{"compound": "first-order saddle point along the gas-phase silylation pathway from TiBr₄ + SiHCl₃ to Ti(SiCl₃)Br₃ + HBr", "system": "singlet reaction channel", "method": "ωB97X-D3(BJ)", "Ti-Br distance (breaking bond) [Å]": 2.65, "Mayer bond order of the breaking Ti–Br bond": 0.58, "H-Si distance (breaking bond) [Å]": 2.06, "Mayer bond order of the breaking H–Si bond": 0.09, "incipient Ti–Si bond distance [Å]": 2.66, "Mayer bond order of the forming Ti-Si bond": 0.76}
{"compound": "a-InGaZnO₄ (low density, 5.24 g/cc)", "system": "O atom (bonded to 1 In, 1 Ga and 1 Zn; 3.48 Å from the defect) at an O vacancy holding one H (charge +1; as H on metal; the missing O was bonded to 2 Ga and 2 Zn; nearest metals Ga at 1.8 Å, Ga at 1.9 Å, Zn at 2.6 Å, Zn at 3.3 Å and Zn at 3.6 Å)", "method": "HSE06 on r²SCAN geometries", "remark": "such values missed their lab check; a learned potential made the glass", "C_Q(¹⁷O) [MHz]": 5.18}
{"compound": "ordered Mg₀.₅Cd₀.₅Ag", "space_group": "Fm3̄m, #225", "method": "TASK", "remark": "not checked against measurements", "ballistic-limit conductance per cross-sectional area, current crossing the (001) plane [×10¹⁵ S/m²]": 0.789, "ballistic-limit conductance per cross-sectional area, current crossing the (110) plane [×10¹⁵ S/m²]": 0.773, "ballistic-limit conductance per cross-sectional area, current crossing the (111) plane [×10¹⁵ S/m²]": 0.809, "orientation-averaged ballistic conductance per unit area [×10¹⁵ S/m²]": 0.789}
{"compound": "α-Al₂O₃", "system": "ruthenium substitutional on aluminum (Ru_Al), defect charge -1, concentration 1e20 cm⁻³, carrier-phonon scattering not included", "method": "r²SCAN + T-matrix and Boltzmann transport", "remark": "this method missed its lab check on dopants that give free carriers; the defect's scattering is probably a little low", "κL (⊥ c, 300 K) [W/(m K)]": 29.4, "κL ∥ c at room temperature [W/(m K)]": 29.8}
{"compound": "a free-standing (100) film of 6 cation layers cut from antipolar orthorhombic (Pbca) ZrO2", "system": "indexed on a 10.1 × 5.3 × 5.1 Å cell, 1×2 cell, bare", "method": "one-shot HSE06 on r²SCAN+rVV10 orbitals and geometries", "remark": "not checked against measurements", "γ_surf (mean of both faces) [J/m²]": 1.75, "relative energy ΔE referenced to monoclinic P21/c bulk [meV per cation]": 542.8, "E(parent bulk) − E(monoclinic P21/c bulk) [meV per cation]": 54.5}
{"compound": "wurtzite Ga0.75Sc0.25N with Gd on 4.17% of the cation sites", "system": "stress-free, one quasi-random Ga34Sc12Gd2N48 cell, uniform polarization reversal through the layered hexagonal structure", "method": "r²SCAN+rVV10", "remark": "4f levels left out", "volume per cation site (TS) [Å³]": 23.64, "axial ratio c/a at the transition state": 1.336, "calculated electronic band gap (at the transition state) [eV]": 1.83}
{"compound": "CaF₂", "space_group": "Fm3̄m, #225", "system": "cleavage fracture on (111) planes, C1 (fluorite) structure, split across an interplanar gap of 1.57 Å, exposing fluorine on each side", "method": "r2SCAN", "remark": "on a k-mesh that may miss the band edges", "calculated band gap at a rigid opening of 0.15 Å [eV]": 7.98, "calculated band gap at a rigid opening of 0.3 Å [eV]": 7.91, "calculated band gap at a rigid opening of 0.36 Å [eV]": 7.88, "calculated band gap at a rigid opening of 0.45 Å [eV]": 7.83, "calculated band gap at a rigid opening of 0.6 Å [eV]": 7.74, "calculated band gap at a rigid opening of 0.8 Å [eV]": 7.62}
{"compound": "bare Co(0001)", "system": "reaction [C5H14NSi]* + MoO2Cl2 → Cl* + [C5H14NSi]MoO2Cl* at a full inhibitor layer of (dimethylamino)trimethylsilane (bound by SiMe3(NMe2) → SiC5H14N* + ½ H2; 2.0 per nm²), less one molecule per cell,, 1.47 nm² cell, gas at 10 Pa", "method": "transition-state theory on optB88-vdW//r²SCAN+rVV10", "remark": "not checked against measurements; other bonds change too; the product can fall back, so it assumes a further step that takes 1 s; with estimated vibrations", "lg(r_net / s⁻¹) per site, competing pathways excluded, T = 250 °C": 0.0, "lg(r_net / s⁻¹) per site, competing pathways excluded, T = 400 °C": 0.0, "lg(r_net / s⁻¹) per site, competing pathways excluded, T = 550 °C": 0.0}
{"compound": "polar orthorhombic (Pca21) Hf₀.₅Zr₀.₅O₂ with Ca on 6.25% of the cation sites and compensating vacancies on 3.12% of the O sites", "system": "cell and ions relaxed to zero stress, single Hf₁₅Zr₁₅Ca₂O₆₂ SQS cell", "method": "r²SCAN+rVV10", "remark": "not checked against measurements", "calculated electronic band gap (counting any defect levels) [eV]": 3.95}
{"compound": "amorphous InGaZnO_x (In/Ga/Zn molar ratio 1/3/2)", "system": "O atom (neighbours Ga at 1.81 Å (which has 4 O), Ga at 1.82 Å (3 O), In at 2.20 Å (6 O); 2.49 Å from the defect) at an O vacancy (charge +1; the missing O was bonded to 1 In and 2 Ga; nearest metals Ga at 1.8 Å, Ga at 1.9 Å, In at 2.7 Å, Zn at 3.4 Å and In at 3.5 Å)", "method": "HSE06 on r²SCAN geometries", "remark": "a learned potential made the glass; this form is never the stable one in HSE06", "s contribution to the local spin moment in the PAW sphere [electrons]": 0.005, "p component of the local spin magnetization in the PAW sphere [electrons]": 0.051}
{"compound": "the gas-phase reaction Sc(SiH3)Cl2 → ScCl2 + SiH3", "method": "CCSD(T)//PBE0-D3(BJ)", "remark": "not checked against measurements", "bond dissociation enthalpy (BDE) at 298 K [kJ mol⁻¹]": 234.6}
{"compound": "HfSiTe", "space_group": "P4/nmm", "system": "r2SCAN structure", "method": "HSE06 + Boltzmann transport with a constant mean free path", "remark": "the same calculation in r2SCAN missed its lab check; without dispersion, so weakly bound layers or chains may lie too far apart; so anisotropic that a polycrystal's value can lie far from the mean", "apparent charge-carrier density from the modulus of the mean Hall constant at 295 K [×10²² cm⁻³]": 0.973, "Hall-effect mobility at 295 K per nm of carrier mean free path [cm2/V·s]": 2.24}